Computed values

At the PBEsol ΔSCF on r2SCAN+rVV10 geometries level, a P atom (bonded to 3 O and C) of intact adsorbed BuPO3H2 on amorphous Al2O3 with 7.2 OH per nm² (coverage 0.45 per nm²) (remark: not checked against measurements; one small patch, and a learned potential made the glass; the surface is metastable, as it has a lower form) shows a core-level P 2p3/2 binding-energy shift (relative to P bonded to 3 O and C in gaseous BuPO3H2) of -0.14 eV.

According to HSE06 (partly with r2SCAN force constants) + T-matrix and Boltzmann transport, Mn_In in indium gallium zinc oxide (ZnInGaO4) [R3m] (ordered host, defect charge +1, spin moment 3 μ_B per defect, carrier scattering of phonons omitted, direction-averaged) (remark: the same calculation in r2SCAN missed its lab check on dopants that give free carriers; the defect's scattering is probably a little low; leaves out scattering by the defect's spin or reorientation; the change in the bonds probably reaches beyond the atoms calculated; the real, disordered material conducts heat much less well) has a number density of defects degrading the 300 K lattice thermal conductivity by 10% of 9.4e+19 per cm³.

At the PBEsol (partly with r2SCAN force constants) + T-matrix and Boltzmann transport level, Mg_i in argutite (germanium dioxide) (defect charge +2, conc. 1E20 cm-3, temp. 300 K, relaxation-time approx., w/o free-carrier scattering) (remark: the same calculation in r2SCAN missed its lab check on dopants that give free carriers; the defect's scattering is probably a little low) shows a cut-off frequency below which phonon modes account for 50% of the lattice heat conduction of 3.5 THz and a phonon MFP Λ at κ_cum/κ_L = 50% of 50 nm.

At the r2SCAN+rVV10//rev-vdW-DF2 level, the reaction H2* → 2 H* on Ni/Si-terminated NiSi(111) precovered with 1.9 (EtCp) per nm² (1.54 nm² of surface per periodic cell) (remark: the same calculation in rev-vdW-DF2 missed its lab check on clean surfaces' barriers; any barrier to entering the layer is left out) shows an energy of the activated complex relative to the reactant in the gas phase of 0.12 eV.

According to r2SCAN with semicore states, a Ga atom (bonded to 4 O at 1.84 to 1.88 Å) in a-InGaZnO (In:Ga:Zn = 4:1:1) (quenched, defect-free, sample ID 7) (remark: such values missed their lab check; a learned potential made the glass) has a ⁷¹Ga NMR quadrupolar coupling parameter C_Q of 13.0 MHz.

According to rev-vdW-DF2, cleavage of SiH3CH3* into SiH2CH3* + H* on a NiSi2(111) slab terminated by Si and pre-covered by 1.7 PF3 per nm² (1.15 nm² of surface per periodic cell) (remark: not checked against measurements; an adsorbed state may be short-lived) has a reaction energy relative to isolated adsorbed species, without coadsorbate interactions of -0.81 eV.

According to PBE0-D3(BJ)/SMD//B3LYP-D4 with 12 explicit outer waters, the aqueous half-reaction [TiF(OH)3(H2O)2] + H⁺ + e⁻ ⇌ [TiF(OH)2(H2O)3] (remark: the method's mean absolute error on like measurements is 0.19 V) has a standard reduction potential vs. SHE of -0.10 V.

According to LAK on r2SCAN geometries, an O atom (bonded to 1 In and 3 Ga at 1.90 to 2.19 Å) in In-Ga-O in the amorphous phase (In:Ga at. ratio 1:2) (quenched, defect-free, sample ID 7) (remark: such values missed their lab check; a learned potential made the glass; the sign means little, as η is near 1) has a C_Q (e²qQ/h) of ¹⁷O of 2.55 MHz.

According to r2SCAN, polar orthorhombic (Pca21) ZrO2 with Sn on 6.25% of the cation sites (Zr30Sn2O64 SQS (one configuration), (111) film, in-plane strain -2% biaxial, single domain, long axis labelled 1, polarization axis labelled 3 with its sense taken from the fluorite parent) (remark: not checked against measurements) has an e33 of -2.12 C/m², an e31 of -1.84 C/m², an e32 of -2.11 C/m², an e15 of -0.25 C/m² and an e24 of 0.69 C/m².

According to ωB97M-V//r2SCAN+rVV10, the reaction Zr* + 4 F* + 3 C2H6(g) → Zr vacancy + ZrF(C2H5)3(g) + 3 HF(g) at a top Zr atom (originally bonded to 6 F) on β-ZrF4(-111) (1.80 nm² cell) (remark: r2SCAN+rVV10 missed its lab check on which materials etch) has an overall reaction energy per atom removed of 10.26 eV.

According to ωB97M-V//r2SCAN+rVV10, the etch step (*C)2(*CF)CF + H(g) → (*C)(*CF)CHF + *C• (H• breaking the C-C back bond) on diamond(100)-(2×1) surface whose dimer atoms each carry one F (simulation cell with a 1.01 nm² cross-section parallel to the surface) (remark: not checked against measurements) has a reactant adsorption energy before reaction (negative means binding) of 0.01 eV and an energy of the product relative to the separated reactants of 1.43 eV.

According to r2SCAN ΔSCF on r2SCAN+rVV10 geometries, a surface Hf atom (bonded to 6 O, and to S of the adsorbate; 1.1 Å below the adsorbate-free surface's top heavy atom) beside intact adsorbed H2S on hydroxylated monoclinic HfO2(001), with 7.6 bridging OH per nm² (coverage 0.95 per nm²) (remark: its lab check passed, but had no case like this; its calibration, in a metal, may not carry over; less sure for a transition metal in a compound) has a Hf 4f7/2 binding energy (referenced to the vacuum level of the adsorbate-free surface, calibrated to one measured line) of 21.38 eV.